V6MoAl (Pm-3); r²SCAN; cell parameter a: 4.796 Å
Cu$_{2}$FeGe$_{3}$ (Cmmm); r²SCAN; cell parameter a: 4.902 Å; cell parameter along the b axis: 9.129 Å; lattice parameter c: 4.040 Å; crystal density: 7.364 g cm⁻³; ⟨d$_{NN}$⟩: 2.448 Å; mean nearest-neighbour (NN) distance of copper for a coordination number of 10: 2.538 Å
LiCdInSe$_{3}$ (Cm), phosphorus-on-selenium substitution (PSe) (next to 1 Cd, 2 In and 1 Li), 1 in 18; r²SCAN; cell parameter a: 14.00 Å; cell parameter along the b axis: 4.223 Å; lattice parameter c: 6.016 Å; mean distance between the dopant and its 4 nearest neighbours: 2.540 Å; relative change in volume per atom: -0.704 %
In$_{2}$AlP$_{2}$Sb (Cm); r²SCAN; cell parameter a: 7.344 Å; cell parameter along the b axis: 12.58 Å; lattice parameter c: 4.241 Å